Simulation summary

Q: What does r²SCAN give for RbF·H₂O (space group Pnma, No. 62)?
A: The high-frequency dielectric constant ε∞ (r2SCAN) is 2.04.

Q: What does r²SCAN give for Na₂BaSn intermetallic (space group P6₃mc, No. 186)?
A: The high-frequency dielectric constant ε∞ (r2SCAN) is 12.69.

Q: What does r²SCAN give for the potassium magnesium aluminum phosphide KMgAlP₂ (space group I4̄m2, No. 119)?
A: The high-frequency dielectric constant ε∞ (r2SCAN) is 5.74.

Q: What does r²SCAN give for RbCa₂BrCl₄ (space group I4/mcm, No. 140)?
A: The high-frequency dielectric constant ε∞ (r2SCAN) is 2.92.

Task: estimate the r²SCAN result for Ba₂Mg(BO₃)₂ (space group R3̄m, No. 166).
Answer: high-frequency dielectric constant ε∞ (r2SCAN) 3.30

Q: What does r²SCAN give for Bi2MgO6 (space group P42/mnm)?
A: The high-frequency dielectric constant ε∞ (r2SCAN) is 6.02.

Task: estimate the r²SCAN result for HfONH (space group Pnma, No. 62).
Answer: high-frequency dielectric constant ε∞ (r2SCAN) 5.13

Task: estimate the r²SCAN result for Ba₃Se₂Cl₂ (space group R3̄m, No. 166).
Answer: high-frequency dielectric constant ε∞ (r2SCAN) 3.87

Q: What does r²SCAN give for MgCuP (space group Pnma)?
A: The high-frequency dielectric constant ε∞ (r2SCAN) is 13.24.

Q: What does r²SCAN give for the sodium beryllium phosphide NaBeP (space group P4/nmm, No. 129)?
A: The high-frequency dielectric constant ε∞ (r2SCAN) is 6.64.

Q: What does r²SCAN give for Sc₄N₂S₃ (space group Pnnm, No. 58)?
A: The high-frequency dielectric constant ε∞ (r2SCAN) is 7.21.

Task: estimate the r²SCAN result for Li₂BeF₄ (dilithium tetrafluoroberyllate) (space group Pmn2₁, No. 31).
Answer: high-frequency dielectric constant ε∞ (r2SCAN) 1.82

Task: estimate the r²SCAN result for RbNaTe (space group P4/nmm).
Answer: high-frequency dielectric constant ε∞ (r2SCAN) 3.85

Task: estimate the r²SCAN result for InI (indium monoiodide) (space group Cmcm, No. 63).
Answer: high-frequency dielectric constant ε∞ (r2SCAN) 8.20
Measurements on it find an electronic permittivity of 7.7.

Q: What does r²SCAN give for rock-salt strontium monotelluride?
A: The high-frequency dielectric constant ε∞ (r2SCAN) is 5.31.

Q: What does r²SCAN give for the sodium cadmium oxide Na₂CdO₂ (space group C2/c, No. 15)?
A: The high-frequency dielectric constant ε∞ (r2SCAN) is 3.71.